Simulation summary

Formula	Symmetry	Case	Method	Result
InAl5N4P2	R3	-	rev-vdW-DF2	hole mass (harmonic mean over directions) 0.762 m_e
Li2YAlSe2S2	C2	-	MACE-MPA-0 (machine-learned potential)	volume 24.4 Å³ per atom
LaZnSi	P-6m2	biaxially strained by +2% in the (0001) plane	LDA	lowest optical phonon at the zone centre (negative if imaginary) 105.9 cm⁻¹
SrRuGa	P4/nmm	-	PBEsol+DMFT	largest lasting moment of a d shell in the paramagnet 0.113 μB; largest instantaneous moment of a d shell 1.401 μB; mass enhancement of the quasiparticles 1.117